{"compound": "ScHf₂Zr", "space_group": "#44", "method": "DFT (r2SCAN)", "shortest Sc–Hf bond length [Å]": 3.14, "shortest Hf–Zr bond length [Å]": 3.15}
{"compound": "Ca5Pt3", "space_group": "P63/mcm", "method": "DFT (r2SCAN)", "shortest Ca–Pt bond length [Å]": 2.92}